First-principles data

optB88-vdW gives hexagonal CaCd₂ in P6/mmm a theoretical band gap of 0.0 eV. PBE gives cubic Ag₃CuI₄ in P4̄3m (+1.6% biaxial strain in the (110) plane) a theoretical band gap of 1.1 eV. PBE predicts that trigonal Cd₂AsCl in P3m1 (+2.4% biaxial strain in the (0001) plane, other dimensions held) has a theoretical band gap of 0.0 eV. PBEsol predicts that La2YAlO6 in C2/m has a theoretical band gap of 3.9 eV. r2SCAN0 predicts that monoclinic Y₂HfTiO₇ in Cm (at 2.5 GPa) has a theoretical band gap of 5.5 eV. r²SCAN gives rhombohedral ordered Si₀.₅Ge₀.₃Sn₀.₂ in R3m (at 1 GPa) a theoretical band gap of 0.0 eV. When AlPO4 (phase not stated) is measured, the optical gap is 8.1 eV. revPBE predicts that tetragonal AlPO₄ in I4̄ has a theoretical band gap of 6.0 eV. PBEsol gives cubic ZrSi₅N₈ in F4̄3m a theoretical band gap of 3.2 eV.